1. ScInTe₃ [Cmc2₁], sheet, 2 layers: HLE17 computed bandgap 0.86 eV
2. Ti₄SbN₂S(11-20) surface [P-6m2], 7.9 Å film: PET-MAD-S 1.6 (machine-learned potential) surface energy per unit area 1.58 J/m2
3. ZrNbN(1 0 0) surface [P4/nmm], 6.6 Å film: hybrid DFT (HSE06) density of electronic states g(E) within roughly 0.2 eV on either side of the Fermi level 0.474 states/eV per atom
4. Au₂SnSb(11-20) surface [R3m], 8.3 Å film: hybrid DFT (HSE06) (remark: doubtful: it includes the strain energy of another functional's geometry) surface energy per unit area 0.34 J/m2